First-principles data

EAM (force field) gives Co3PdNi2 (101) (P4/mmm, tetragonal) (7.3-Å-thick slab) a γ_surf of 2.01 J m⁻².

r2SCAN meta-GGA gives the (001) surface of NbPt2Pd6 (C2/m) (5.9 Å film) a work function Φ of 5.00 eV.

HSE06 hybrid DFT gives RhZnSb (110) (F-43m, cubic) (12.8-Å-thick slab) a calculated E_gap of 0.00 eV.

v2-sregTM predicts that BaNi3 (11-20) (R-3m, rhombohedral) (10.2-Å-thick slab) has a work function Φ of 3.04 eV.

PET-OMAD-S (machine-learned potential) gives the neutral Hf vacancy (V_Hf) (next to 3 C and 3 N) in Hf8C5N3 (R-3m, rhombohedral) (vs. pure elements, 32 atoms/cell) a formation energy of 6.30 eV.

DFT (PBEsol) predicts that MnCo2Ni4Pt (Fmm2, orthorhombic) has a density of states within about 0.4 eV of the Fermi energy of 1.115 states/eV per atom, a spin polarization near E_F of -47.23 %, a maximum spin magnetic moment on a single atom of 3.228 μ_B and an alloy formation enthalpy from the Fmm2 parent compounds MnCo2Ni5 and MnCo2Pt5 of -10.77 meV/atom.

HSE06 hybrid DFT gives S-site Te (Te_S) in alpha-yttrium fluorosulfide (P4/nmm, tetragonal) (substituted fraction x = 1/8) a calculated max. energy gap near E_F of 1.925 eV and a calculated ε(lowest unoccupied) − ε(highest occupied) of 1.925 eV.

DFT (PBEsol) predicts that AgIn2PTe2 (I-4m2) (remark: doubtful: it relaxed to a cell whose proportions differ from the given one's by over 8%) has a cell volume per atom of 30.3 Å^3/atom.

EV93 gives a neutral Ag antisite on the Se site (Ag_Se) in Ba2Ag2SeTeF2 (P4mm, tetragonal) (32-atom host supercell) a maximum spin magnetic moment on a single atom of 0.052 μ_B.

r2SCAN+D4 predicts that a neutral Cu antisite on the As site (Cu_As) in CuAsO4 (C2/c, monoclinic) (36-atom host supercell) has a total magnetic moment per cell of 4 μ_B and a maximum spin magnetic moment on a single atom of 0.998 μ_B.

WC predicts that Hf3Mn2Ag (110) (P4/mmm, tetragonal) (4.4-Å-thick slab) has a density of states within about 0.2 eV of the Fermi energy of 1.101 states/eV per atom, a spin polarization near E_F of -31.86 % and a maximum spin magnetic moment on a single atom of 1.758 μ_B.

DFT-LDA predicts that CaGa4 (100) (I4/mmm, tetragonal) (13.0-Å-thick slab) has a work function Φ of 4.08 eV.